Relaxed structures from a DFT study of the reaction Si2H6(g) → SiH3* + SiH3* (dissociative adsorption; SiH3 goes to the P atom and SiH3 to the In atom) at the two atoms of one dimer (bare In and bare P) on clean InP(001)-2×4 with mixed dimers

They can include metastable forms and reference structures, such as a clean host or a free molecule. Learned potentials proposed many of the starting structures, and made any amorphous part.

A slab (H30In50P50Si2), relaxed in r2SCAN+rVV10 with the first 56 atoms held:
132
Lattice="16.6476 0 0 0 16.6476 0 0 0 27.5" pbc="T T F"
H 0.994 0 6
H 3.168 0 6
H 7.33 0 6
H 9.317 0 6
H 11.492 0 6
H 15.654 0 6
H 3.168 4.162 6
H 5.155 4.162 6
H 7.33 4.162 6
H 11.492 4.162 6
H 13.479 4.162 6
H 15.654 4.162 6
H 0.994 8.324 6
H 3.168 8.324 6
H 7.33 8.324 6
H 9.317 8.324 6
H 11.492 8.324 6
H 15.654 8.324 6
H 3.168 12.486 6
H 5.155 12.486 6
H 7.33 12.486 6
H 11.492 12.486 6
H 13.479 12.486 6
H 15.654 12.486 6
P 2.081 0 6.929
P 6.243 0 6.929
P 10.405 0 6.929
P 14.567 0 6.929
P 2.081 4.162 6.929
P 6.243 4.162 6.929
P 10.405 4.162 6.929
P 14.567 4.162 6.929
P 2.081 8.324 6.929
P 6.243 8.324 6.929
P 10.405 8.324 6.929
P 14.567 8.324 6.929
P 2.081 12.486 6.929
P 6.243 12.486 6.929
P 10.405 12.486 6.929
P 14.567 12.486 6.929
In 2.081 2.081 8.4
In 6.243 2.081 8.4
In 10.405 2.081 8.4
In 14.567 2.081 8.4
In 2.081 6.243 8.4
In 6.243 6.243 8.4
In 10.405 6.243 8.4
In 14.567 6.243 8.4
In 2.081 10.405 8.4
In 6.243 10.405 8.4
In 10.405 10.405 8.4
In 14.567 10.405 8.4
In 2.081 14.567 8.4
In 6.243 14.567 8.4
In 10.405 14.567 8.4
In 14.567 14.567 8.4
P 4.173 2.076 9.849
P 12.514 2.073 9.848
P 8.342 6.193 9.829
P 8.342 14.522 9.832
P 0.023 2.122 9.932
P 8.343 2.141 9.865
P 0.023 6.203 9.947
P 4.171 6.246 9.852
P 12.516 6.25 9.852
P 0.023 10.43 9.929
P 4.172 10.389 9.854
P 12.515 10.385 9.854
P 8.343 10.467 9.867
P 0.023 14.535 9.944
P 4.172 14.58 9.858
P 12.516 14.587 9.859
In 8.376 8.311 11.234
In 8.377 16.638 11.242
In 4.224 0.015 11.304
In 12.642 0.019 11.311
In 4.206 4.156 11.334
In 12.515 4.157 11.326
In 4.214 8.315 11.303
In 12.646 8.315 11.309
In 4.216 12.48 11.319
In 12.501 12.481 11.311
In 0.049 0.014 11.419
In 8.411 4.193 11.392
In 0.049 8.324 11.427
In 8.41 12.52 11.388
In 0.09 4.153 11.524
In 0.091 12.471 11.484
P 10.487 8.226 12.641
P 6.316 8.223 12.692
P 6.317 16.583 12.714
P 10.49 16.589 12.66
P 6.317 4.222 12.831
P 6.318 12.553 12.828
P 2.18 0.063 12.931
P 10.457 4.223 12.873
P 2.181 8.318 12.939
P 14.565 12.445 12.933
P 10.452 12.554 12.873
P 14.627 0.06 12.992
P 2.22 4.133 13.017
P 14.548 4.13 12.958
P 14.623 8.317 12.998
P 2.2 12.447 12.995
In 3.223 14.606 13.947
In 13.559 14.586 13.947
In 13.449 6.229 14.029
In 3.338 6.25 14.03
In 3.437 2.069 14.118
In 13.346 2.086 14.121
In 6.299 10.334 14.091
In 10.484 10.31 14.085
In 3.353 10.351 14.053
In 13.432 10.368 14.053
In 6.461 2.037 14.169
In 10.316 2.013 14.162
In 10.741 14.642 14.441
In 6.231 6.289 14.464
In 10.555 6.322 14.453
In 6.037 14.605 14.454
P 8.391 9.755 15.53
In 8.383 15.8 15.478
P 8.391 1.684 15.823
In 8.393 7.095 16.113
H 8.49 12.519 16.873
Si 8.413 11.098 17.311
H 7.175 10.917 18.109
H 9.59 10.803 18.167
Si 8.4 7.067 18.689
H 8.388 5.677 19.219
H 9.604 7.744 19.247
H 7.212 7.767 19.252

A slab (H30In50P50Si2), relaxed in r2SCAN+rVV10 with the first 56 atoms held:
132
Lattice="16.6476 0 0 0 16.6476 0 0 0 27.5" pbc="T T F"
H 0.994 0 6
H 3.168 0 6
H 7.33 0 6
H 9.317 0 6
H 11.492 0 6
H 15.654 0 6
H 3.168 4.162 6
H 5.155 4.162 6
H 7.33 4.162 6
H 11.492 4.162 6
H 13.479 4.162 6
H 15.654 4.162 6
H 0.994 8.324 6
H 3.168 8.324 6
H 7.33 8.324 6
H 9.317 8.324 6
H 11.492 8.324 6
H 15.654 8.324 6
H 3.168 12.486 6
H 5.155 12.486 6
H 7.33 12.486 6
H 11.492 12.486 6
H 13.479 12.486 6
H 15.654 12.486 6
P 2.081 0 6.929
P 6.243 0 6.929
P 10.405 0 6.929
P 14.567 0 6.929
P 2.081 4.162 6.929
P 6.243 4.162 6.929
P 10.405 4.162 6.929
P 14.567 4.162 6.929
P 2.081 8.324 6.929
P 6.243 8.324 6.929
P 10.405 8.324 6.929
P 14.567 8.324 6.929
P 2.081 12.486 6.929
P 6.243 12.486 6.929
P 10.405 12.486 6.929
P 14.567 12.486 6.929
In 2.081 2.081 8.4
In 6.243 2.081 8.4
In 10.405 2.081 8.4
In 14.567 2.081 8.4
In 2.081 6.243 8.4
In 6.243 6.243 8.4
In 10.405 6.243 8.4
In 14.567 6.243 8.4
In 2.081 10.405 8.4
In 6.243 10.405 8.4
In 10.405 10.405 8.4
In 14.567 10.405 8.4
In 2.081 14.567 8.4
In 6.243 14.567 8.4
In 10.405 14.567 8.4
In 14.567 14.567 8.4
P 4.173 2.078 9.849
P 12.513 2.073 9.849
P 8.342 6.193 9.829
P 8.342 14.524 9.832
P 0.023 2.122 9.933
P 8.344 2.141 9.866
P 0.023 6.202 9.947
P 4.171 6.245 9.852
P 12.516 6.251 9.852
P 0.023 10.43 9.929
P 4.173 10.389 9.854
P 12.515 10.384 9.854
P 8.343 10.468 9.866
P 0.023 14.535 9.944
P 4.172 14.582 9.858
P 12.516 14.589 9.858
In 8.376 8.312 11.234
In 8.377 16.639 11.244
In 4.222 0.017 11.304
In 12.638 0.019 11.312
In 4.207 4.157 11.336
In 12.514 4.158 11.327
In 4.213 8.315 11.303
In 12.645 8.315 11.31
In 4.217 12.482 11.317
In 12.504 12.482 11.307
In 0.049 0.014 11.42
In 8.412 4.193 11.393
In 0.048 8.324 11.427
In 8.41 12.521 11.386
In 0.092 4.153 11.525
In 0.092 12.471 11.484
P 10.486 8.224 12.642
P 6.315 8.223 12.69
P 6.315 16.581 12.713
P 10.489 16.585 12.665
P 6.318 4.22 12.833
P 6.318 12.552 12.828
P 2.18 0.063 12.932
P 10.457 4.224 12.876
P 2.18 8.317 12.939
P 14.565 12.444 12.932
P 10.455 12.555 12.866
P 14.626 0.059 12.992
P 2.221 4.134 13.02
P 14.548 4.131 12.958
P 14.623 8.315 12.998
P 2.201 12.45 12.995
In 3.229 14.608 13.95
In 13.559 14.584 13.949
In 13.448 6.229 14.033
In 3.339 6.251 14.034
In 3.347 10.352 14.046
In 3.437 2.069 14.119
In 13.348 2.086 14.118
In 6.289 10.332 14.091
In 10.483 10.313 14.08
In 13.431 10.367 14.05
In 6.462 2.034 14.17
In 10.322 2.012 14.164
In 10.743 14.632 14.449
In 6.236 6.291 14.462
In 10.554 6.323 14.46
In 6.045 14.602 14.455
P 8.388 9.764 15.527
In 8.388 15.798 15.478
P 8.394 1.682 15.823
In 8.393 7.111 16.116
H 8.163 12.511 16.898
Si 8.384 11.099 17.316
H 9.682 11.012 18.036
H 7.287 10.712 18.241
Si 8.408 7.103 18.693
H 8.611 5.736 19.242
H 9.498 7.963 19.236
H 7.131 7.622 19.257
